Computed values

With PBEsol, we obtain for Sc$_3$ZrN$_3$(31$\bar{1}$) (Cm) a surface energy per unit area of 1.43 J/m².